First-principles data

r²SCAN predicts that NbCuO3 [R-3, rhombohedral] has a density ρ of 5.97 g/cc, an energy relative to the most stable decomposition products of 106 meV atom⁻¹ and a crystal binding energy relative to isolated atoms of 5.84 eV atom⁻¹.